| compound | space group | case | functional | remark | result |
|---|---|---|---|---|---|
| Cu₃AsS₄ | Pmn2₁, no. 31 | +1.6% biaxial strain in the (001) plane | PET-MAD-S 1.6 (machine-learned potential) | - | elastic strain energy 4.676 meV per atom; avg. in-plane stress (+ = tension) 2.478 GPa |
| Zr₂GeSiO₈ | Cmmm, no. 65 | - | rigid-ion Morse (force field) | - | volume 11 Å3/atom |
| GeBi₂Sb₂Te₇ | P-3m1, no. 164 | - | rev-vdW-DF2 | - | ΔH_f -0.2 eV/atom |
| In2AlP2Sb | Imm2 | +1% uniaxial strain along [001] | PBEsol | doubtful: the gap is so narrow that the bands may be inverted | hole effective mass (harmonic mean over directions) 0.087 mₑ |